Simulation summary

Pb<sub>6</sub>S<sub>5</sub>Se [C2/m] by DFT-PBE → bulk modulus B<sub>0</sub> 52 GPa
Ge<sub>3</sub>Sn<sub>2</sub>Si<sub>3</sub> [Cm] by SevenNet-l3i5 (machine-learned potential) → bulk modulus B<sub>0</sub> 63 GPa
BiSbSe3 [R3m] by PET-OMAD-S+D3(BJ) (machine-learned potential) → bulk modulus B<sub>0</sub> 49 GPa
IrAuIn4 [R-3m] by PET-MAD-S 1.6 (machine-learned potential) → bulk modulus B<sub>0</sub> 86 GPa